GaN:Zr (P63mc, [Zr] = 2.7×10²¹ cm⁻³, 6.25% of Ga sites) (neutral dopants in a periodic supercell, undoped r2SCAN lattice parameters, without SOC) was studied in TASK on r2SCAN geometries (remark: the same calculation in HSE06 missed its lab check; dopant states pin the Fermi level, so the carrier count is an estimate), where its computed change in the band gap on doping (between the host-like band edges) equals 0.085 eV.
ZnSe (F-43m) with P on 3.12% of the Se sites (6.9×10²⁰ cm⁻³) (periodic array of neutral dopants, at the undoped r2SCAN lattice, no spin-orbit coupling) was studied in r2SCAN (remark: the same calculation in HSE06 missed its lab check), where its computed change in the band gap on doping (between the host-like band edges) equals -0.045 eV.
fluorine-doped 2H-MoSe2 (P63/mmc) at a doping concentration of 2.0×10²¹ cm⁻³ (6.25% of Se sites) (bulk vdW solid, neutral dopant array, undoped-host lattice parameters from r2SCAN+rVV10, site point group m, SOC off) was studied in r2SCAN on r2SCAN+rVV10 geometries (remark: not checked against measurements; another form is close in energy, and other methods may prefer it; other states lie between the host-like edges), where its computed change in the band gap on doping (between the host-like band edges) equals 0.030 eV.
Within r2SCAN, Ge (Fd-3m) with Be on 0.781% of the Ge sites (3.4×10²⁰ cm⁻³) (periodic array of neutral dopants, at the undoped r2SCAN lattice, no spin-orbit coupling, conduction band edge taken at L) (remark: the same calculation in HSE06 missed its lab check; the band edge that is followed isn't the host's outermost in this method) is found to have a computed change in the band gap on doping (between the host-like band edges) of -0.036 eV.
Te_P-doped InAlP2 (P-4m2) at 3.12% site fraction, 6.8×10²⁰ Te/cm³ (ordered alloy, periodically repeated neutral dopants, lattice constants fixed at the undoped r2SCAN values, no SOC) was studied in r2SCAN (remark: the same calculation in HSE06 missed its lab check), where its computed change in the band gap on doping (between the host-like band edges) equals -0.029 eV.
Lu-doped InGaZnO4 (R3m, 6.25% of Ga sites, 7.7×10²⁰ cm⁻³) (crystalline, separate Ga and Zn layers, periodic dopants (q = 0), undoped r2SCAN cell, w/o SOC) was studied in TASK on r2SCAN geometries (remark: the same calculation in HSE06 missed its lab check), where its computed change in the band gap on doping (between the host-like band edges) equals 0.060 eV.
Within r2SCAN, ZnTe (F-43m) with Li on 6.25% of the Zn sites (1.1×10²¹ cm⁻³) (periodic array of neutral dopants, at the undoped r2SCAN+rVV10 lattice, no spin-orbit coupling) (remark: the same calculation in HSE06 missed its lab check) is found to have a computed change in the band gap on doping (between the host-like band edges) of 0.095 eV.
Within LAK on r2SCAN geometries, BAs (F-43m) with Ge on 6.25% of the B sites (2.3×10²¹ cm⁻³) (periodic array of neutral dopants, at the undoped r2SCAN lattice, no spin-orbit coupling) (remark: the same calculation in HSE06 missed its lab check) is found to have a computed change in the band gap on doping (between the host-like band edges) of -0.165 eV.
InP (F-43m) with Ga on 3.12% of the In sites (6.1×10²⁰ cm⁻³) (periodic array of neutral dopants, at the undoped r2SCAN+rVV10 lattice, no spin-orbit coupling) was studied in r2SCAN (remark: the same calculation in HSE06 missed its lab check), where its computed change in the band gap on doping (between the host-like band edges) equals -0.025 eV.
Within LAK on r2SCAN+rVV10 geometries, titanium-doped 2H-MoS2 (P63/mmc) at a doping concentration of 2.3×10²¹ cm⁻³ (12.5% of Mo sites) (bulk layered material, ordered neutral dopants, lattice constants fixed at pristine r2SCAN+rVV10 values, SOC neglected) (remark: the same calculation in HSE06 missed its lab check) is found to have a computed change in the band gap on doping (between the host-like band edges) of -0.304 eV.
Within TASK on r2SCAN+rVV10 geometries, Te-doped 2H-MoS2 (P63/mmc) with 2.08% of S sites substituted (7.7×10²⁰ cm⁻³) (bulk layered material, ordered neutral dopants, lattice constants fixed at pristine r2SCAN+rVV10 values, SOC neglected) (remark: the same calculation in HSE06 missed its lab check; other states lie between the host-like edges; the band edge that is followed isn't the host's outermost in this method) is found to have a computed change in the band gap on doping (between the host-like band edges) of -0.042 eV.
Within r2SCAN, crystalline BP (F-43m) containing 3.12 Be_B impurities per hundred B sites (1.3×10²¹ cm⁻³) (neutral dopants in a periodic supercell, undoped r2SCAN lattice parameters, without SOC) (remark: the same calculation in HSE06 missed its lab check) is found to have a computed change in the band gap on doping (between the host-like band edges) of -0.069 eV.